Computed values

r²SCAN on HSE06 geometries predicts that interstitial F next to interstitial H in wurtzite GaN (P63mc) (charge +1, spin 1/2, about C1 symmetry, nucleus: Ga with 4 N at 1.92 to 1.95 Å, 4.38 Å from the atom with the most spin) (remark: a lower, rearranged state exists) has a C$_{Q}$(⁶⁹Ga) of 5.06 MHz and a site spin magnetisation (Voronoi-cell integration) of 0.004 electrons.
PW6B95-D3(BJ)//ωB97X-D3(BJ) gives the homogeneous gas-phase protolytic reaction between Rh(CH$_{2}$CHCH$_{2}$)(CO)$_{2}$ and CH$_{3}$OH producing Rh(CH$_{3}$O)(CO)$_{2}$ and CH$_{3}$CHCH$_{2}$ (remark: the same calculation in ωB97M-V missed its lab check on activation energies; the saddle lies below the separated products) an activation enthalpy at 298 K relative to the separated reactants on the singlet surface of 61.7 kJ mol⁻¹.
r²SCAN + T-matrix predicts that zinc at an interstitial site in bixbyite In$_{2}$O$_{3}$ (No. 206) (defect charge of +2) (remark: not checked against measurements; the defect's scattering is probably a little low; a weak resonance can come from the cell's size) has a phonon-scattering resonance frequency f$_{res}$ of 1.8 THz.
r²SCAN gives a tantalum substitutional on silicon in Ti$_{5}$Si$_{3}$ (No. 193) (element-rich limits at μ$_{i}$ = μ$_{i}$(pure element) or where a vacancy formation energy reaches zero, other compounds neglected) (remark: not checked against measurements) a dissolution energy of Ta from bulk Ta (Ti-rich) of 1.54 eV and a dissolution energy of Ta from bulk Ta (Si-rich) of 3.71 eV.
HSE06 predicts that a mercury substitutional on hafnium in m-HfO$_{2}$ (overall spin moment 1 μB when the defect charge is -3, 0 μB when it is -4, metastable arrangement when it is -3) (remark: one charge is never the lowest (negative U); it has rearranged away from the named sites; such values missed their lab check) has an E$_{rel}$ (q = -3, from the q = -4 geometry) of 1.34 eV, a Huang-Rhys parameter for charge state -3, from the relaxed geometry of charge state -4 of 81, an effective phonon energy at charge -3, -3/-4 configuration coordinate of 14 meV, an E$_{rel}$ (q = -4, from the q = -3 geometry) of 1.58 eV, a Huang-Rhys parameter for charge state -4, from the relaxed geometry of charge state -3 of 76 and an effective phonon energy at charge -4, -3/-4 configuration coordinate of 18 meV.
ωB97M-V//ωB97X-D3(BJ) gives the gas-phase dissociation CaF⁺ → Ca⁺ + F (remark: not checked against measurements) a fragmentation energy at 0 K of 5.77 eV.
optB88-vdW//rev-vdW-DF2 predicts that the reaction H2O* → OH* + H* on Rh(111) precovered with 9.9 CO per nm² (1.01 nm² cell) (remark: the same calculation in rev-vdW-DF2 missed its lab check on clean surfaces' barriers) has a forward activation barrier from the adsorbed reactant of 1.52 eV, a reverse barrier height, E$_{b}$,rev, from products at infinite separation on the surface of 0.78 eV, a transition-state energy relative to the gas-phase reactant of 0.72 eV and a coverage-induced shift of the transition-state energy from its clean-surface value, both relative to the gas phase of 0.28 eV.
HSE06 predicts that oxygen vacancy in TiN(001)/a-HfO$_{2}$/TiN(001) stack with 5.2 extra O atoms per nm² (within the amorphous HfO$_{2}$ layer, d = 6.1 Å from the electrode's outermost plane, interface 1, 3 Hf neighbours, 8.6×10¹³ cm^-2) (remark: one site in one model) has a defect charge state q at the Fermi level of the electrode of 2 e, a number of electrons donated to the metal gate by the defect, Bader partitioning of 0.78 and a shortest distance between Hf atoms across the vacancy of 3.61 Å.
HSE06 on r²SCAN geometries predicts that an In atom (neighbours O at 2.05, 2.13, 2.19, 2.24 and 2.36 Å; H at 1.91 Å; nearest metal Ga at 3.06 Å; 1.91 Å from the defect) at an O vacancy holding two H (charge 0; as two H on metals; the missing O was bonded to 3 In and 1 Zn; nearest metals In at 2.0 Å, In at 2.2 Å, In at 2.3 Å, Zn at 3.1 Å and Ga at 3.6 Å) in amorphous In-Ga-Zn-O (In:Ga:Zn = 2:1:1) (remark: such values missed their lab check, which had only other elements; a learned potential made the glass) has an indium-115 quadrupolar coupling C_Q of 249 MHz and an EFG asymmetry parameter η of 0.82.
RPBE//rev-vdW-DF2 predicts that Hhfac adsorbed on Al-terminated θ-CuAl2(001) (Hhfac: hexafluoroacetylacetone (enol)) (remark: the same calculation in rev-vdW-DF2 missed its lab check) has an adsorbate binding energy (negative = attractive) of -1.39 eV and a ΔE$_{f}$ [H$_{2}$O(g)/CH$_{4}$(g)/HF(g)/H$_{2}$(g) reference] of 9.94 eV.
HSE06-D3(BJ)//r²SCAN+rVV10 predicts that the etch step (*Si)2(*SiF)Si• + SF6(g) → (*Si)2(*SiF)SiF + SF5(g) (the dangling bond taking F from SF6) on F-terminated Si(100)-(2×1), one F per dimer atom (lateral cell area of 1.18 nm²) (remark: this method missed its lab check on barriers; its electronic state is in doubt; semilocal DFT tends to lower or remove radicals' barriers) has a transition-state energy relative to the adsorbed products of 1.92 eV.
r²SCAN gives a free-standing [100] NW (diameter 1.68 nm) of Ir (No. 225) (periodic cell of 60 atoms, current parallel to the wire, at 300 K) (remark: not checked against measurements; the k-mesh may miscount a channel) a ballistic quantum conductance at ΔE$_{F}$ = -0.2 eV of 26.3 G₀, a ballistic quantum conductance at ΔE$_{F}$ = -0.1 eV of 30.5 G₀, a ballistic quantum conductance at ΔE$_{F}$ = +0.1 eV of 26.6 G₀ and a ballistic quantum conductance at ΔE$_{F}$ = +0.2 eV of 32.0 G₀.
scalar-relativistic r²SCAN gives an isolated pair of neutral Ca and Rb atoms (lowest electronic state found, spin-unrestricted) a mean-square total spin ⟨S²⟩ at a distance of 0.25 Å of 0.77, a mean-square total spin ⟨S²⟩ at a distance of 0.3 Å of 0.79, a mean-square total spin ⟨S²⟩ at a distance of 0.35 Å of 0.81, a mean-square total spin ⟨S²⟩ at a distance of 0.4 Å of 0.75, a mean-square total spin ⟨S²⟩ at a distance of 0.45 Å of 0.75 and a mean-square total spin ⟨S²⟩ at a distance of 0.5 Å of 0.75.
RPBE + defect scattering theory predicts that Co on Al's site in CuAl (C2/m) (the 4i Al site whose nearest neighbor is Cu at 2.50 Å, cell with β = 125°) (remark: not checked against measurements; the functionals differ widely) has an average residual resistivity per at.% over crystal directions, dilute limit of 17.1 μΩ cm per at.%.
r²SCAN+rVV10//rev-vdW-DF2 predicts that SiF2 adsorbed on Si-terminated tetragonal WSi2(112) (remark: the same calculation in rev-vdW-DF2 missed its lab check on binding energies) has a Gibbs adsorption energy within the harmonic approximation at 200 °C and 10 Pa of -1.01 eV, a Gibbs adsorption energy within the harmonic approximation at 300 °C and 10 Pa of -0.76 eV and a Gibbs adsorption energy within the harmonic approximation at 400 °C and 10 Pa of -0.50 eV.
r²SCAN-D4/SMD//B3LYP-D4 gives the aqueous cleavage of the Mo-O bond of MoO2(OH)-OMoO2OH (a cluster model of MoO3) by NH3 (3 further explicit waters, etchant at 1 mol/L, a path on which the metal first binds the new group) (remark: this method missed its lab check; includes the metal's uptake of water; the metal may hold too few waters; forms with a further bridge, which can be much lower, were left out) a free energy of the pre-reaction complex with respect to the isolated reactants at 25 °C of -73.3 kJ mol⁻¹, a free energy of TS1 (Mo–N formation with H transfer) relative to the isolated reactants at 25 °C of 2.1 kJ mol⁻¹, a relative Gibbs energy ΔG of the intermediate (bond uncleaved, incoming non-water group bound to the metal, 25 °C, separated reactants as zero) of -31.8 kJ mol⁻¹ and a G$_{rel}$ of the product complex (25 °C, reference: infinitely separated reactants) of -6.7 kJ mol⁻¹.